[r²SCAN] ordered Si0.5Sn0.5 (space group P6_3mc, hexagonal): energy difference ΔE with respect to the I-4m2 phase = -304.5 meV per atom
[PBEsol] zinc-blende Sn0.5Ge0.5: energy difference ΔE with respect to the I-4m2 phase = -72.13 meV per atom
[PBEsol] zinc-blende Si0.5Ge0.5: energy difference ΔE with respect to the I-4m2 phase = -197.4 meV per atom
[PET-OMAD-S (machine-learned potential)] PbSi (space group Fm-3m, cubic): energy difference ΔE with respect to the I-4m2 phase = -14.48 meV per atom
[LDA] GeSb2Se4 (space group R-3m, rhombohedral) (remark: doubtful: it includes the strain energy of another functional's geometry): energy difference ΔE with respect to the I-4m2 phase = 99.34 meV per atom
[LDA] ordered Hf0.5Zr0.5O2 (space group Cmmm, orthorhombic): energy difference ΔE with respect to the I-4m2 phase = 11.01 meV per atom
[rigid-ion Morse (force field)] low cristobalite (SiO2): energy difference ΔE with respect to the I-4m2 phase = -208.4 meV per atom
[PET-MAD-S 1.6 (machine-learned potential)] SiIn (space group Pm-3m, cubic): energy difference ΔE with respect to the I-4m2 phase = 140.7 meV per atom
[PW91] SnSi2 (space group I4/mmm, tetragonal) (remark: doubtful: it includes the strain energy of another functional's geometry): energy difference ΔE with respect to the I-4m2 phase = 266.3 meV per atom
[r²SCAN] SiGa (space group Pm-3m) (remark: doubtful: it includes the strain energy of another functional's geometry): energy difference ΔE with respect to the I-4m2 phase = 170.4 meV per atom
[r²SCAN] TiVO4 (space group Imm2, orthorhombic) (remark: doubtful: it includes the strain energy of another functional's geometry): energy difference ΔE with respect to the I-4m2 phase = -15.23 meV per atom
[LDA] GeSb2Te4 (space group R3m, rhombohedral) (remark: doubtful: it includes the strain energy of another functional's geometry): energy difference ΔE with respect to the I-4m2 phase = -92.75 meV per atom